| Compound | Space group | Case | Functional | Result |
|---|---|---|---|---|
| AlIn<sub>2</sub>ScN<sub>4</sub> | Cmmm | -3% uniaxial strain along [001], other dimensions held | r2SCAN | nearest-neighbor distance averaged over all atoms 2.174 Å; distance from nitrogen to the closest atom in its first coordination shell 2.116 Å; distance from N to its farthest first-shell neighbor 2.367 Å |
| Sr<sub>3</sub>BaSbBr<sub>5</sub> | Imm2 | -2.4% biaxial strain in the (010) plane, other dimensions held | r2SCAN | nearest-neighbor distance averaged over all atoms 3.104 Å; distance from antimony to the closest atom in its first coordination shell 3.197 Å; distance from Sb to its farthest first-shell neighbor 3.370 Å |
| LuScB2O6 | R-3 | on the lattice of LuAlB2O6 | r2SCAN | nearest-neighbor distance averaged over all atoms 1.500 Å; average distance from the Sc site to its 6 nearest neighbors 2.032 Å |
| Bi<sub>2</sub>CdSr<sub>2</sub> | Cmc2<sub>1</sub> | on the lattice of Sr2CdSb2 | HSE06 | nearest-neighbor distance averaged over all atoms 3.088 Å; avg. 1NN shell distance (Bi site) 3.230 Å |
| AlGaInP<sub>3</sub> | P3m1 | +1.5% biaxial strain in the (0001) plane, other dimensions held | r2SCAN | nearest-neighbor distance averaged over all atoms 2.407 Å; distance from indium to the closest atom in its first coordination shell 2.512 Å; distance from In to its farthest first-shell neighbor 2.563 Å |
| ZnAg<sub>2</sub>Cu<sub>2</sub> | I4/mmm | on the lattice of Pd2Ag2Zn | r2SCAN | nearest-neighbor distance averaged over all atoms 2.660 Å; average distance from the Cu site to its 13 nearest neighbors 2.787 Å |
| ordered Sn<sub>0.2</sub>Si<sub>0.3</sub>Ge<sub>0.5</sub> | R3m | +2.25% shear strain between [0001] and [1-100] | r2SCAN | nearest-neighbor distance averaged over all atoms 2.442 Å; distance from germanium to the closest atom in its first coordination shell 2.386 Å; distance from Ge to its farthest first-shell neighbor 2.650 Å |
| GaCuNaBO<sub>4</sub> | I-4 | on the lattice of CuAgGaBO4 | r2SCAN | nearest-neighbor distance averaged over all atoms 1.727 Å; average distance from the Na site to its 4 nearest neighbors 2.324 Å |